Calculated properties

[r²SCAN] Ti3Ir in Fm-3m, 193Ir Mössbauer spectrum: quadrupolar splitting for Ir = -0.16 mm/s, EFG Vzz (Ir) = -1.02 ×10²¹ V/m², EFG asymmetry parameter η at the Ir site = 0.00
[HSE06+SOC] Pb₅I₂F₈ in R3m, holes in the valence band: Seebeck coefficient at room temperature and a carrier concentration of 1e+18 cm⁻³ = 481 uV/K, Seebeck coefficient at room temperature and a carrier concentration of 1e+19 cm⁻³ = 283 uV/K, Seebeck coefficient at room temperature and a carrier concentration of 1e+20 cm⁻³ = 95 uV/K, Seebeck coefficient at room temperature and a carrier concentration of 1e+21 cm⁻³ = 48 uV/K
[r²SCAN] AuCuO₂ in R3̄m, 197Au nuclear gamma resonance (NGR) spectrum: quadrupolar splitting for Au = -2.58 mm/s, EFG Vzz (Au) = -24.3 ×10²¹ V/m²
[r2SCAN+rVV10] tetragonal NbP(001)/cubic AlSb(110) interface (remark: this method failed a lab check: work of separation): ideal work of separation = 1.00 J m⁻²
[r2SCAN with HSE06 band edges] SrSnS3 in Pnma, Mn on Sn's site, in the growth that favours it most (remark: further charges may be stable): E_form at the VBM (q = 0) = 0.62 eV
[r2SCAN with HSE06 band edges] CsBF₄ in Pnma, oxygen substitutional on fluorine, 4c (0.12, 0.25, 0.56): ε(2+/1+) − Ev = 0.76 eV
[r2SCAN+SOC] NiCo₂Sc₃ in P4/mmm: magnetocrystalline anisotropy constant = -0.060 MJ/m³, E_MAE = -0.017 meV per magnetic atom
[r2SCAN+rVV10] K3LaNp2Te6 in C2/m: ⟨q_Bader⟩(K) = 0.79 e, ⟨q_Bader⟩(La) = 1.75 e, ⟨q_Bader⟩(Np) = 1.69 e, ⟨q_Bader⟩(Te) = -1.25 e
[r2SCAN+U] MgTi2VO6 in R3: single-axis rms displacement u_rms (Mg, 0 K) = 0.049 angstrom, single-axis rms displacement u_rms (Ti, 0 K) = 0.038 angstrom, single-axis rms displacement u_rms (V, 0 K) = 0.038 angstrom, single-axis rms displacement u_rms (O, 0 K) = 0.053 angstrom
[r2SCAN with HSE06 band edges] TiZrPb₂O₆ in R3m, nickel substitutional on titanium (remark: this method failed its lab check on such levels): Ec − ε(2-/4-) = 0.33 eV
[r²SCAN] PtIrZr₂ in Amm2, 193Ir nuclear gamma resonance (NGR) spectrum: quadrupolar splitting for Ir = 3.45 mm/s, EFG Vzz (Ir) = 21.9 ×10²¹ V/m², EFG asymmetry parameter η at the Ir site = 0.33
[G₀W₀@HSE06] BaV₂O₆·H₂O in P2₁2₁2₁, at the r²SCAN equilibrium geometry: calculated lowest direct bandgap = 5.79 eV
[r2SCAN with HSE06 band edges] TiSrSiO₅ in C2/c, niobium substitutional on titanium (remark: further charges may be stable): classical hole capture barrier from the configuration coordinate diagram (initial charge 0) = 2.17 eV
[r²SCAN] Au₂Pd₅Ti in I4/mmm, 197Au nuclear gamma resonance (NGR) spectrum: quadrupolar splitting for Au = 0.38 mm/s, EFG Vzz (Au) = 3.57 ×10²¹ V/m², EFG asymmetry parameter η at the Au site = 0.00
[r2SCAN+rVV10] KCdAuS2 in P2/c, 197Au Mössbauer spectrum: quadrupolar splitting for Au = -5.98 mm/s, EFG Vzz (Au) = -56.1 ×10²¹ V/m², EFG asymmetry parameter η at the Au site = 0.18
[r²SCAN] IrInBiO₆ in P3̄1c, 193Ir nuclear gamma resonance (NGR) spectrum: quadrupolar splitting for Ir = 0.78 mm/s, EFG Vzz (Ir) = 4.96 ×10²¹ V/m², EFG asymmetry parameter η at the Ir site = 0.32
[HSE06+SOC] SnLaBa₂S₅ in Cmc2₁: intrinsic Seebeck coefficient at room temperature = 2 uV/K
[r2SCAN+rVV10 and r2SCAN] AlInZnTe₃Se in P1: hole polaron effective mass = 0.49 m0
[r2SCAN+U+rVV10] MoOF₃ in Cm: u_rms(F) along a at 298 K = 0.116 angstrom, root mean square displacement (RMSD) of F along the crystallographic b axis at 298 K = 0.113 angstrom, u_rms of F along c at 298 K = 0.120 angstrom
[r²SCAN] Al₇Sr₆O₁₆ in I4̄3d, evaluated at temperature T = 300 K: phonon frequency below which 50% of the heat is carried = 40 1/cm, phonon frequency below which 90% of the heat is carried = 73 1/cm
[r²SCAN] Pd15AuBi4 in P4/mmm: EFG Vzz (Au) = 3.55 ×10²¹ V/m², EFG asymmetry parameter η at the Au site = 0.00, Au quadrupolar coupling constant CQ (absolute value) = 47.0 MHz, highest NQR transition frequency for Au = 23.5 MHz
[r2SCAN+SOC] RhFeCr₂N in Pmm2: magnetocrystalline anisotropy constant = 0.32 MJ/m³, E_MAE = 0.040 meV per magnetic atom
[r²SCAN] InAu₂Er₂ in P4/mbm: EFG Vzz (Au) = 18.3 ×10²¹ V/m², EFG asymmetry parameter η at the Au site = 0.78, Au quadrupolar coupling constant CQ (absolute value) = 243 MHz, highest NQR transition frequency for Au = 133 MHz
[r2SCAN with HSE06 band edges] HfLi₂O₃ in C2/c, aluminum substitutional on hafnium, at the defect's most favorable μ limit: midgap formation energy = -0.09 eV
[r2SCAN+rVV10] full-Heusler Co₂FeAl(110)/γ-Mg₂GeO₄(110) interface (remark: this method failed a lab check: work of separation): ideal work of separation = 1.59 J m⁻²
[GW (G₀W₀@r2SCAN)] Ni₄TiHf₂Sb₄ in I4̄2m: calculated electronic band gap = 0.80 eV
[r²SCAN] NaFe3O5 in Pnnm: Weiss temperature = -1230 K
[r2SCAN+SOC] Ga₂Pt₃Ni₃ in Pmmm: theoretical maximum energy product = 9 kJ/m³
[r2SCAN+rVV10] CdHgRb₂Br₆ in C2/m: Hg quadrupolar coupling constant CQ (absolute value) = 203 MHz, highest NQR transition frequency for Hg = 105 MHz
[r2SCAN with HSE06 band edges] Sr2BiScO6 in P21/c, Bi vacancy: unpaired electron number in the q = +3 state = 2, unpaired electron number in the q = +2 state = 1, unpaired electron number in the q = +1 state = 0.00, unpaired electron number in the q = -1 state = 0.00
[r2SCAN with HSE06 band edges] Ti₂Sm₂O₅S₂ in I4/mmm, niobium substitutional on titanium, at the defect's most favorable μ limit (remark: further charges may be stable): E_form at the VBM (q = +1) = -1.38 eV, E_form at the VBM (q = 0) = 0.58 eV
[r²SCAN] Au₂RaF₈ in I4̄, 197Au nuclear gamma resonance (NGR) spectrum: quadrupolar splitting for Au = -1.71 mm/s, EFG Vzz (Au) = -16.1 ×10²¹ V/m², EFG asymmetry parameter η at the Au site = 0.16